HSE06 on r2SCAN geometries predicts that an O atom (bonded to 1 In and 3 Zn; 3.48 Å from the defect) at interstitial H (charge +1; as a hydroxyl; nearest metals Zn at 2.4 Å, In at 2.7 Å, Zn at 2.9 Å, Ga at 3.0 Å and Zn at 3.0 Å) in amorphous InGaZnO4 cooled from the melt at 3 K/ps (remark: such values missed their lab check; a learned potential made the glass; includes a lasting rearrangement of the glass) has an oxygen-17 quadrupolar coupling C_Q of -1.77 MHz.

DFT-r2SCAN gives an O atom (bonded to 1 In and 2 Ga at 1.83 to 2.32 Å) in amorphous In-Ga-Zn oxide (In:Ga:Zn = 1:2:1) (defect-free, quenched sample 4) (remark: such values missed their lab check; a learned potential made the glass) an oxygen-17 quadrupolar coupling C_Q of 6.37 MHz and a quadrupole asymmetry parameter η of 0.37.

LAK on r2SCAN geometries gives an O atom (bonded to 2 In and 1 Zn; 2.39 Å from the defect) at interstitial H (charge -1; as H on metal; nearest metals Zn at 1.7 Å, In at 1.8 Å, In at 2.4 Å, In at 3.1 Å and Zn at 3.6 Å) in amorphous In-Ga-Zn oxide (In:Ga:Zn = 2:1:2) (remark: such values missed their lab check; a learned potential made the glass; usually not the lowest form at this charge) an oxygen-17 quadrupolar coupling C_Q of 3.54 MHz.

LAK on r2SCAN geometries predicts that an O atom (bonded to 4 In; 2.89 Å from the defect) at interstitial H (charge +1; as a hydroxyl; nearest metals In at 2.5 Å, In at 2.6 Å, In at 2.7 Å, In at 2.9 Å and In at 3.0 Å) in amorphous ternary oxide containing indium and zinc in a mole ratio of 5 to 1 (remark: such values missed their lab check; a learned potential made the glass) has an oxygen-17 quadrupolar coupling C_Q of 2.98 MHz.

HSE06 on r2SCAN geometries predicts that an O atom (bonded to 1 In, 1 Ga and 1 Zn; 3.04 Å from the defect) at interstitial H (charge +1; as a hydroxyl; nearest metals Zn at 2.4 Å, In at 2.6 Å, In at 2.7 Å, Zn at 2.8 Å and Ga at 2.9 Å) in amorphous 2:2:1 indium-gallium-zinc oxide (remark: such values missed their lab check; a learned potential made the glass) has an oxygen-17 quadrupolar coupling C_Q of 5.73 MHz.

LAK on r2SCAN geometries predicts that an O atom (bonded to 1 In, 1 Ga and 2 Zn; 3.16 Å from the defect) at an O vacancy holding one H (charge -1; as H on metal; the missing O was bonded to 2 In, 1 Ga and 1 Zn; nearest metals Ga at 1.9 Å, Zn at 1.9 Å, In at 2.1 Å, In at 2.3 Å and In at 3.7 Å) in amorphous 3:1:2 indium-gallium-zinc oxide (remark: such values missed their lab check; a learned potential made the glass; metals trap two of the electrons, and in HSE06 such forms are almost never as stable as charge +1; the sign means little, as η is near 1) has an oxygen-17 quadrupolar coupling C_Q of 2.96 MHz.